Computed values

Formula  Space group  Theory  Vibrational free energy (50 K) [meV/atom]  Vibrational free energy (100 K) [meV/atom]  Vibrational free energy (200 K) [meV/atom]  Vibrational free energy (298 K) [meV/atom]  Vibrational free energy (600 K) [meV/atom]  Vibrational free energy (1000 K) [meV/atom]
MgSnF6  R-3  r2SCAN meta-GGA  56  54  43  24  -74  -261